{"formula": "monoclinic NbTe2", "sg": "C2/m", "xc": "r2SCAN+D3(BJ)", "electronic density of states near the Fermi level (within about 0.2 eV) [states/eV per atom]": 0.386}
{"formula": "K2ZrWO6", "sg": "P4/mmm", "case": "at 12 GPa", "xc": "DFT (PBE)", "electronic density of states near the Fermi level (within about 0.2 eV) [states/eV per atom]": 0.103}
{"formula": "Zr4GeAlC2", "sg": "P-6m2", "xc": "DFT (PBEsol)", "electronic density of states near the Fermi level (within about 0.2 eV) [states/eV per atom]": 0.371}
{"formula": "In", "sg": "Pm-3m", "xc": "LDA+SOC", "electronic density of states near the Fermi level (within about 0.2 eV) [states/eV per atom]": 0.517, "mean Fermi velocity ⟨vF⟩ [10⁵ m/s]": 13.79}
{"formula": "Hf3Co3Ge2Si", "sg": "P-62m", "xc": "PW91", "electronic density of states near the Fermi level (within about 0.2 eV) [states/eV per atom]": 0.670, "spin polarisation near the Fermi level [%]": 3.31, "largest atomic spin magnetic moment [μB]": 0.193}
{"formula": "K2WAgBr6", "sg": "Fm-3m", "case": "pressurized to 4 GPa", "xc": "DFT (PBEsol)", "electronic density of states near the Fermi level (within about 0.2 eV) [states/eV per atom]": 1.029}
{"formula": "L10 TiGa", "sg": "P4/mmm", "case": "+2.4% biaxial strain in the (001) plane", "xc": "DFT (PBEsol)", "electronic density of states near the Fermi level (within about 0.2 eV) [states/eV per atom]": 0.746, "mean Fermi velocity ⟨vF⟩ [10⁵ m/s]": 4.073, "ΔE vs. the undeformed cell [meV/atom]": 10.27, "average in-plane normal stress (+ tensile, − compressive) [GPa]": 4.249}
{"formula": "Nb", "sg": "Im-3m", "xc": "r2SCAN meta-GGA", "electronic density of states near the Fermi level (within about 0.2 eV) [states/eV per atom]": 1.441, "mean Fermi velocity ⟨vF⟩ [10⁵ m/s]": 5.879}
{"formula": "AgCu2In", "sg": "F-43m", "xc": "DFT-LDA", "electronic density of states near the Fermi level (within about 0.2 eV) [states/eV per atom]": 0.261, "mean Fermi velocity ⟨vF⟩ [10⁵ m/s]": 13.02}
{"formula": "L11 PtPd", "sg": "R-3m", "case": "biaxially strained by -3% in the (0001) plane", "xc": "MS2", "electronic density of states near the Fermi level (within about 0.2 eV) [states/eV per atom]": 1.540, "mean Fermi velocity ⟨vF⟩ [10⁵ m/s]": 3.907, "ΔE vs. the undeformed cell [meV/atom]": 33.27, "average in-plane normal stress (+ tensile, − compressive) [GPa]": -13.34}
{"formula": "Hg2Ga", "sg": "P-62m", "xc": "DFT (PBE)", "electronic density of states near the Fermi level (within about 0.2 eV) [states/eV per atom]": 0.381}
{"formula": "HfPtGe2", "sg": "Pmn21", "case": "biaxially strained by -1% in the (001) plane", "xc": "r2SCAN meta-GGA", "electronic density of states near the Fermi level (within about 0.2 eV) [states/eV per atom]": 0.346, "ΔE vs. the undeformed cell [meV/atom]": 2.241, "average in-plane normal stress (+ tensile, − compressive) [GPa]": -2.022}
{"formula": "NaSn3", "sg": "Pm-3m", "xc": "DFT (PBEsol)", "electronic density of states near the Fermi level (within about 0.2 eV) [states/eV per atom]": 0.430}
{"formula": "NbW3CN3", "sg": "Cm", "case": "biaxially strained by -1.5% in the (001) plane", "xc": "DFT (PBE)", "electronic density of states near the Fermi level (within about 0.2 eV) [states/eV per atom]": 0.361, "ΔE vs. the undeformed cell [meV/atom]": 13.02, "average in-plane normal stress (+ tensile, − compressive) [GPa]": -12.96}
{"formula": "Nb2Se3", "sg": "P21/m", "xc": "GFN1-xTB (tight binding)", "electronic density of states near the Fermi level (within about 0.2 eV) [states/eV per atom]": 0.939}
{"formula": "Au2Na", "sg": "Fd-3m", "case": "with the lattice vectors of Au2Pb", "xc": "r2SCAN meta-GGA", "electronic density of states near the Fermi level (within about 0.2 eV) [states/eV per atom]": 0.254}